First-principles data

According to harmonic transition-state theory on optB88-vdW//rev-vdW-DF2, the dissociation of adsorbed HCOOH to adsorbed HCO and OH on the Mo(110) surface with PF3 preadsorbed at a coverage of 3.6 nm⁻² (1.12 nm² surface supercell) (remark: the same calculation in rev-vdW-DF2 missed its lab check on clean surfaces' barriers; any barrier to entering the layer is left out) has a log10(s_r) at 300 °C, with s_r the reactive sticking coefficient without blocking by the layer of 0.0. At the harmonic transition-state theory on r2SCAN+rVV10//rev-vdW-DF2 level, the reaction N2H4* → 2 NH2* on Ru(10-15) precovered with 8.9 O per nm² (1.35 nm² cell) (remark: the same calculation in rev-vdW-DF2 missed its lab check on clean surfaces' barriers; the layer rearranges into a higher form than its reference, and a lower one may exist; the search may have missed a lower arrangement of the layer; any barrier to entering the layer is left out) shows a log10(s_r) at 300 °C, with s_r the reactive sticking coefficient without blocking by the layer of 0.0. At the harmonic transition-state theory on rev-vdW-DF2 level, the conversion of adsorbed HCOOH to adsorbed COOH plus adsorbed hydrogen on Rh(111) covered beforehand by 1.3 hfac per nm² (1.57 nm² cell, hfac: hexafluoroacetylacetonate) (remark: this method missed its lab check on clean surfaces' barriers; any barrier to entering the layer is left out) shows a log10(s_r) at 300 °C, with s_r the reactive sticking coefficient without blocking by the layer of -0.6. According to harmonic transition-state theory on optB88-vdW//rev-vdW-DF2, the reaction Ir(MeCp)(cod)* → Ir(cyclo[CCH2CH2CHCHCH2CH2CH])(MeCp)* + H* on Ir(211) precovered with 1.1 (MeCp) per nm² (1.82 nm² cell, cod: 1,5-cyclooctadiene) (remark: the same calculation in rev-vdW-DF2 missed its lab check on clean surfaces' barriers; may be too fast, as any rise to the separated fragments isn't counted) has a log10(s_r) at 300 °C, with s_r the reactive sticking coefficient without blocking by the layer of 0.0. According to harmonic transition-state theory on RPBE//rev-vdW-DF2, the reaction SiH3N(CH3)2* → SiH2N(CH3)2* + H* on Si-terminated CoSi2(111) precovered with 2.7 Me-amd per nm² (1.49 nm² cell, Me-amd: N,N'-dimethylacetamidinate) (remark: the layer has a lower arrangement that the search missed; may be too fast, as any rise to the separated fragments isn't counted) has a log10(s_r) at 300 °C, with s_r the reactive sticking coefficient without blocking by the layer of -20.5. At the harmonic transition-state theory on r2SCAN+rVV10//rev-vdW-DF2 level, bond cleavage in ScI3* yielding ScI2* and I* on the Al/Sc-terminated (111) facet of Al3Sc decorated with Sc adatoms at 10.3 nm⁻² (1.16 nm² surface supercell) (remark: the same calculation in rev-vdW-DF2 missed its lab check on clean surfaces' barriers; the saddle has no imaginary mode on a rigid slab; may be too fast, as any rise to the separated fragments isn't counted) shows a log10 γ at 300 °C, γ = reaction probability per gas-surface collision of 0.0. At the harmonic transition-state theory on RPBE//rev-vdW-DF2 level, Si3H8* → SiH3SiHSiH3* + H* on the Si-terminated tetragonal WSi2(112) surface with 4.8 CH3/nm² preadsorbed (1.24 nm² surface supercell) (remark: the barrier may be too high, as the path starts above the reactants' lowest state; the surface itself rearranges; the layer rearranges into a higher form than its reference, and a lower one may exist) shows a log10(s_r) at 300 °C, with s_r the reactive sticking coefficient without blocking by the layer of -25.9. At the harmonic transition-state theory on optB88-vdW//rev-vdW-DF2 level, the reaction Cu(acac)2* → Cu(CH3C(O)CHC(CH2)O)(acac)* + H* on Al-terminated θ-CuAl2(001) precovered with 16.4 H per nm² (1.83 nm² cell, acac: acetylacetonate) (remark: the same calculation in rev-vdW-DF2 missed its lab check on clean surfaces' barriers; the barrier may be too high, as the path starts above the reactants' lowest state; the surface itself rearranges; the layer rearranges into a higher form than its reference, and a lower one may exist; may include a further rebuilding of the surface; may be too fast, as any rise to the separated fragments isn't counted) shows a log10(s_r) at 300 °C, with s_r the reactive sticking coefficient without blocking by the layer of 0.0. At the harmonic transition-state theory on RPBE//rev-vdW-DF2 level, the reaction Ti(N(CH3)2)2Cl2* → Ti(N(CH3)2)Cl2* + N(CH3)2* on Al-terminated Al3Ti(110) precovered with 2.9 CH3CH(CH2)CH3 per nm² (1.4 nm² cell) (remark: the layer rearranges into a higher form than its reference, and a lower one may exist; the search may have missed a lower arrangement of the layer; may be too fast, as any rise to the separated fragments isn't counted) shows a log10(s_r) at 300 °C, with s_r the reactive sticking coefficient without blocking by the layer of -36.5. According to harmonic transition-state theory on optB88-vdW//rev-vdW-DF2, SiH3CH3* → SiH2CH3* + H* on the Si-terminated tetragonal MoSi2(112) surface with 1.8 C6H6/nm² preadsorbed (1.65 nm² surface supercell) (remark: the same calculation in rev-vdW-DF2 missed its lab check on clean surfaces' barriers; any barrier to entering the layer is left out) has a log10(s_r) at 300 °C, with s_r the reactive sticking coefficient without blocking by the layer of -4.0.